Formula  Space group  System  Functional  Remark  Result  observed
ScMnSi  -  (100) slab, thickness ≈ 8 Å, indices referred to the ordered cell, Cr substituted for the outermost Mn  r2SCAN meta-GGA  -  net magnetization 0.94 μ_B/atom  -
CaTaNbRu3  I4/mmm  -  r2SCAN meta-GGA  -  K0 142 GPa  -
CrRh4Ga3  R-3m  -  r2SCAN+rVV10  -  DOS near EF (about ±0.4 eV) 0.423 states/eV per atom; spin polarisation in the vicinity of the Fermi level 57.96 %; highest spin moment of any atom 3.150 Bohr magnetons  -
Fe2Pd2Ni3Pt3  P1  -  PET-OMat-S (machine-learned potential)  -  Voigt–Reuss–Hill shear modulus 71.79 GPa; Young's modulus (Voigt–Reuss–Hill average) 175.5 GPa; maximum zone-centre vibrational frequency of the computational cell 240.1 cm⁻¹; mixing energy relative to FePdNi3 and FePdPt3 in the P-1 structure -27.55 meV per atom; Poisson's ratio (Hill) 0.223; speed of sound (longitudinal, polycrystalline) 3.887 km s⁻¹  -
Cs2SrMgBi2  P-4m2  V_Sr× center, 24-atom simulation cell, with respect to the elemental phases  PET-OMat-S (machine-learned potential)  -  formation energy E_f 3.01 eV  -
CaMg2Y3(110) slab  P4/mmm  10.6-Å-thick slab  PET-OMAD-S (machine-learned potential)  -  surface energy per unit area 0.79 J/m2  -
CaZr3N4  P63/mmc  neutral Zr vacancy (site 2 of 2), 48-atom cell, from the pure elements  GGA-PBEsol  -  formation energy E_f 5.27 eV  -
TaMoTe4  -  Sb_Te center (site 2 of 4) in a sheet, substitution level 1/24  HSEsol  -  DOS near EF (about ±0.4 eV) 0.276 states/eV per atom  -
Sc10In3Sb3  P-62m  V_Sb× center, 32-atom simulation cell, with respect to the elemental phases  r2SCAN+SOC  -  formation energy E_f 4.13 eV  -
Ir2CoGe4  -  (110) film, about 10 Å thick (on the ordered crystal's own axes), with Si for the outermost Ge  SG4  -  vacuum work function 4.73 eV  -
Hf2Ti2SnS10  C2/m  atomically thin sheet, layer count 1  rVV10  -  calculated VBM–CBM gap 0.66 eV  -
TiPdNiAl  F-43m  Ti_Ni× center, calculated in a cell of 32 atoms  HSE06 hybrid DFT  -  DOS near EF (about ±0.4 eV) 0.422 states/eV per atom; spin polarisation in the vicinity of the Fermi level -7.51 %; total magnetization of the cell 9.305 Bohr magnetons; highest spin moment of any atom 1.535 Bohr magnetons  -
Mg6Sc6Zr2Ti  Fmmm  -  GGA-PBEsol  -  E_f -0.04 eV per atom  -
MgSc2MoO6  R3  Sc_i× center, 40-atom simulation cell, with respect to the elemental phases  WC  doubtful: it includes the strain energy of another functional's geometry  formation energy E_f -1.37 eV  -
L21 ScCu2Al(110) slab  -  4.3-Å-thick slab  GGA-PBEsol  -  DOS near EF (about ±0.2 eV) 0.500 states/eV per atom  -
TiHf2PtSe8  P2/m  -  r2SCAN+D3(BJ)  doubtful: the cell and its end members may not have kept one structure  mixing energy relative to TiPt3Se8 and TiHf3Se8 in the P2/m structure 32.65 meV per atom  -
LiTl2FeF6  Fm-3m  neutral F vacancy, 40-atom cell, from the pure elements  GGA-PBEsol  -  formation energy E_f 3.58 eV  -
Sc4Cu2ZnAl(11-20) slab  R-3m  4.6-Å-thick slab  HSE06 hybrid DFT  -  vacuum work function 3.61 eV  -
Mg2Ti4CN  P-3m1  (11-20) surface, 7.6 Å film  r2SCAN meta-GGA  -  vacuum work function 3.37 eV  -
Ba2GaSn6  Fm-3m  (110) surface, 14.4 Å film  GGA-PBEsol  -  vacuum work function 3.35 eV  -
Mg6Cd15Sb2Te19  P1  far configuration  DFT-LDA  doubtful: it includes the strain energy of another functional's geometry  pair binding energy (negative = bound) 0.498 eV  -
wolframite-type MgWO4  P2/c  Rh substituting for W, 1 in 8  HSEsol  -  calculated maximum gap around the Fermi energy 2.101 eV; calculated energy gap between occupied and unoccupied states 2.101 eV; total magnetization of the cell 3 Bohr magnetons; highest spin moment of any atom 1.162 Bohr magnetons  undoped MgWO4 (wolframite, P2/c): band gap 4.06 eV (direct, optical absorption)
KAgF4  I4/mcm  neutral K vacancy, 24-atom cell, from the pure elements  HSE06 hybrid DFT  doubtful: it includes the strain energy of another functional's geometry  formation energy E_f 8.35 eV  -
LaPt2Ge(100) slab  Cmcm  10.2-Å-thick slab  HSE06 hybrid DFT  doubtful: it includes the strain energy of another functional's geometry  surface energy per unit area 1.12 J/m2  -
CaIrO4(010) slab  P21/c  5.1-Å-thick slab  r2SCAN meta-GGA  -  nearest-neighbor distance averaged over all atoms 1.896 Å; vertical distance between the film's topmost and bottommost nuclei 4.399 Å; shortest interatomic distance 1.796 Å  -
InTeS  Cmcm  -  GGA-PBEsol  -  calculated VBM–CBM gap 0.00 eV  -
Ta2MoWIr6Co6  Imm2  -  r2SCAN meta-GGA  -  lattice parameter a 5.395 Å; b-axis lattice constant 8.558 Å; unit-cell parameter c 9.173 Å  -
In2AlN3(11-20) slab  P-3m1  7.9-Å-thick slab  DFT-LDA  -  vacuum work function 4.75 eV  -
YIr4Ga6  -  (001) slab, thickness ≈ 9 Å, indices referred to the ordered cell, Cd substituted for the outermost Ga  DFT-LDA  -  DOS near EF (about ±0.2 eV) 0.642 states/eV per atom  -
CuAuSn  F-43m  -  GGA-PBEsol  without LO-TO splitting  top zone-centre optical mode 190 cm⁻¹  -
Na4GaI5  C2/m  (110) surface, 8.6 Å film  vdW-DF2  -  calculated VBM–CBM gap 3.08 eV  -
Y6GaTe5  C2/m  V_Te× center (site 2 of 3), 36-atom simulation cell, with respect to the elemental phases  r2SCAN+SOC  doubtful: it includes the strain energy of another functional's geometry  formation energy E_f 4.09 eV  -